{"formula": "Cd3In2GaP3Se3", "sg": "Cm", "case": "at 3 GPa", "xc": "r²SCAN", "remark": "without LO-TO splitting", "ω_max(Γ) [cm-1]": 370}
{"formula": "NbCuNi6", "sg": "Cmmm", "case": "at 2 GPa", "xc": "PET-OMat-S (machine-learned potential)", "remark": "without LO-TO splitting", "ω_max(Γ) [cm-1]": 275}
{"formula": "CsRb3H4Se4", "sg": "P1", "case": "-3% uniaxial strain along [100], other dimensions held", "xc": "r²SCAN", "remark": "without LO-TO splitting", "ω_max(Γ) [cm-1]": 2367}
{"formula": "rhombohedral IrCsO2", "sg": "R-3m, No. 166", "xc": "r²SCAN", "remark": "without LO-TO splitting", "ω_max(Γ) [cm-1]": 521}
{"formula": "orthorhombic PtNb", "sg": "Pmma, No. 51", "xc": "PET-OMAD-S (machine-learned potential)", "remark": "without LO-TO splitting", "ω_max(Γ) [cm-1]": 208}
{"formula": "tetragonal Al3GaIn2P6", "sg": "P-4m2, No. 115", "xc": "r²SCAN", "remark": "without LO-TO splitting", "ω_max(Γ) [cm-1]": 457}
{"formula": "orthorhombic PbCdAg2Se2Te2", "sg": "Fmm2, No. 42", "xc": "PET-OMAD-S (machine-learned potential)", "remark": "without LO-TO splitting", "ω_max(Γ) [cm-1]": 167}
{"formula": "tetragonal Ga2AgPSe2", "sg": "I-4m2, No. 119", "xc": "r²SCAN", "remark": "without LO-TO splitting", "ω_max(Γ) [cm-1]": 364}